Simulation summary

Q: What does r2SCAN+rVV10 give for the (100) surface of WPtCu (space group P4/nmm) (6.9 Å film)?
A: The work function is 4.77 eV.

Task: estimate the mTASK result for the (311) surface of Au3Cu (space group Pm-3m) (7.2 Å film).
Answer: work function 4.50 eV

Q: What does HSE12s give for the (001) surface of ZrTiN (space group C2/m) (19.7 Å film)?
A: The work function is 3.77 eV.

Q: What does r²SCAN give for the (110) Sr₃NiAu surface (space group No. 12) (12.0 Å thick layer)?
A: The work function is 2.60 eV.

Task: estimate the optB88-vdW result for a (100) film of SrCuO₂ (~9 Å thick).
Answer: work function 2.40 eV

Task: estimate the BEEF-vdW result for the (11-20) RuCoNi₂ surface (space group No. 187) (3.8 Å thick layer).
Answer: work function 4.70 eV

Task: estimate the r²SCAN result for the (110) La₂IrPd surface (space group No. 225) (5.0 Å thick layer).
Answer: work function 2.61 eV

Task: estimate the HSE06 result for the (110) CaZn surface (space group No. 221) (20.4 Å thick layer).
Answer: work function 3.06 eV

Task: estimate the PBEsol result for a (11-20) film of W2C (about 10 Å thick, with Nb for the outermost W).
Answer: work function 3.39 eV

Q: What does PBEsol give for the (11-20) ScAu₂AgGa₂ surface (space group No. 164) (4.4 Å thick layer)?
A: The work function is 4.49 eV.

Q: What does HSE06 give for the (10-10) ZrPd₄Al₃ surface (space group No. 166) (6.3 Å thick layer)?
A: The work function is 3.88 eV.

Q: What does PBEsol give for the (110) Sc₅Ru₄In surface (space group No. 123) (6.8 Å thick layer)?
A: The work function is 4.22 eV.